Task: estimate the r²SCAN result for the (110) surface plane of scandium sulfide Sc2S [P4/nmm] (10.2 Å slab).
Answer: mean distance to the nearest neighbour 2.505 Å, distance between the film's outermost nuclei 8.110 Å and shortest distance between two atoms 2.472 Å

Task: estimate the PBEsol result for YSrSe2F(100) surface [P4/nmm] (6.1 Å slab).
Answer: mean distance to the nearest neighbour 2.563 Å, distance between the film's outermost nuclei 5.417 Å and shortest distance between two atoms 2.280 Å

Q: What does r²SCAN give for intermetallic SrScPd2Al(100) surface [I-4m2] (4.3 Å slab)?
A: The mean distance to the nearest neighbour is 2.605 Å, the distance between the film's outermost nuclei is 2.985 Å and the shortest distance between two atoms is 2.447 Å.

Task: estimate the r²SCAN result for the (11-20) surface of TiTaW [P3m1] (4.5 Å film).
Answer: mean distance to the nearest neighbour 2.564 Å, distance between the film's outermost nuclei 2.174 Å and shortest distance between two atoms 2.560 Å

Task: estimate the r²SCAN result for intermetallic TaNi2Al5(100) surface [I4/mmm] (7.9 Å slab).
Answer: mean distance to the nearest neighbour 2.468 Å, distance between the film's outermost nuclei 6.065 Å and shortest distance between two atoms 2.323 Å

Task: estimate the r²SCAN result for intermetallic HfTi2Co2Li3 [Ama2] (remark: doubtful).
Answer: mean distance to the nearest neighbour 2.514 Å

Q: What does r²SCAN give for the (110) surface plane of tantalum cobalt aluminum antimonide Ta2Co2AlSb [I-42d] (8.2 Å slab)?
A: The mean distance to the nearest neighbour is 2.422 Å, the distance between the film's outermost nuclei is 6.764 Å and the shortest distance between two atoms is 2.367 Å.

Q: What does r²SCAN give for intermetallic Ti4Nb2Mo(001) surface [P-1] (6.0 Å slab)?
A: The mean distance to the nearest neighbour is 2.607 Å, the distance between the film's outermost nuclei is 4.758 Å and the shortest distance between two atoms is 2.590 Å.